Formula & Space group & Case & Functional & Result \\
\hline
RbMgP$_3$O$_6$ & R3, #146 & - & r2SCAN+D3(BJ)-ATM & lowest ω$_{opt}$(Γ) (< 0 if imaginary) 78.76 1/cm; average ε$_∞$ 2.855; long-wavelength index of refraction (isotropic average) 1.690; birefringence Δn (n$_e$ − n$_o$) 0.084 \\
ZrPtIn & P-62m & - & PBEsol & lowest ω$_{opt}$(Γ) (< 0 if imaginary) 70.80 1/cm \\
barium lutetium silver selenide (BaLuAgSe$_3$) & Cmcm, #63 & - & HSE06 & lowest ω$_{opt}$(Γ) (< 0 if imaginary) 42.36 1/cm \\
rubidium mercury scandium fluoride (RbHgScF$_6$) & P312, #149 & - & r2SCAN & lowest ω$_{opt}$(Γ) (< 0 if imaginary) 41.09 1/cm \\
2H-barium nickelate & - & +2% biaxial strain in the (0001) plane & r2SCAN & lowest ω$_{opt}$(Γ) (< 0 if imaginary) 20.62 1/cm; average ε$_∞$ 5.417; long-wavelength index of refraction (isotropic average) 2.327 \\
magnesium palladium copper germanide (MgPdCuGe) & F$\bar{4}$3m, #216 & - & MACE-MPA-0 (machine-learned potential) & lowest ω$_{opt}$(Γ) (< 0 if imaginary) 80.84 1/cm \\
sphalerite-type CdTe & - & strained +3% in shear between [001] and [110] & optB88-vdW & lowest ω$_{opt}$(Γ) (< 0 if imaginary) 132.7 1/cm \\
GaAl$_3$As$_3$Sb & P3m1, #156 & +2.4% (0001) biaxial strain & PBEsol & lowest ω$_{opt}$(Γ) (< 0 if imaginary) 43.27 1/cm \\
cesium potassium sulfide (CsKS) & R$\bar{3}$m, #166 & - & r2SCAN & lowest ω$_{opt}$(Γ) (< 0 if imaginary) 47.48 1/cm; direction-averaged lattice contribution to the thermal conductivity at 300 K 0.978 W/(m K); κ$_{ph}$(300 K) perpendicular to the c axis 1.009 W/(m K); c-axis lattice thermal conductivity at 300 K 0.917 W/(m K); average lattice thermal conductivity of the isotopically pure crystal at 300 K 0.979 W/(m K) \\
scandium hafnium nitride (Sc$_2$HfN) & Immm, #71 & +1.2% (001) biaxial strain & PBEsol & lowest ω$_{opt}$(Γ) (< 0 if imaginary) 151.6 1/cm \\
NiAs-type SnCu & - & -1% (0001) biaxial strain & HISS & lowest ω$_{opt}$(Γ) (< 0 if imaginary) 100.0 1/cm \\
TiMoSi$_2$C$_4$ & P3m1, #156 & at p = 12 GPa & PET-OMat-S (machine-learned potential) & lowest ω$_{opt}$(Γ) (< 0 if imaginary) 76.18 1/cm \\
AlSiTe$_3$ & C2/m, #12 & - & rVV10 & lowest ω$_{opt}$(Γ) (< 0 if imaginary) 60.23 1/cm \\
Mn2Ge & P63/mmc & +1.5% shear strain between [0001] and [11-20] & MACE-MPA-0 (machine-learned potential) & lowest ω$_{opt}$(Γ) (< 0 if imaginary) -51.96 1/cm \\
ZnSnSb2 & I-42d & +0.75% biaxial strain in the (110) plane & GAM & lowest ω$_{opt}$(Γ) (< 0 if imaginary) 49.51 1/cm \\
strontium gold zinc silicide (Sr$_2$Au$_2$ZnSi$_5$) & Amm2, #38 & uniaxially strained by -1% along [100] & PBEsol & lowest ω$_{opt}$(Γ) (< 0 if imaginary) 67.94 1/cm \\